| Crystal | Case | Functional | Remark | Free-surface segregation energy from an interstitial site in bulk NiAl (negative if bound) (solute on the NiAl fracture surface) [eV] |
|---|---|---|---|---|
| interstitial H at the metastable form of the coincidence interface of NiAl(110) with N-terminated wurtzite AlN(000-1) | 1 solute per 0.93 nm², 8:11 surface unit cell match, twist angle 12.4°, AlN strain 3.7% and -2.7% | r2SCAN | not checked against measurements; an idealized interface, with no sites tried inside the AlN; the clean interface may be only metastable; the conductor would break within itself first; the fracture surfaces are metastable | -1.50 |
| interstitial H at the coincidence interface of NiAl(110) with two sheets of graphene | one solute atom per 1.04 nm², matched at 9:20 surface cells, rotated by 30°, graphene strained by 0.8% and -1.2% | r²SCAN+rVV10 | not checked against measurements; an idealized interface, with no sites tried inside the graphene | -1.21 |